HN(CH3)2 adsorbed on Al/Sc-terminated Al3Sc(111) / detailed balance with unit sticking on RPBE//rev-vdW-DF2 (remark: the same calculation in rev-vdW-DF2 missed its lab check on binding energies) / lg(k_des/s⁻¹) at T = 200 °C: 12.3 / lg(k_des/s⁻¹) at T = 300 °C: 13.0 / lg(k_des/s⁻¹) at T = 400 °C: 13.5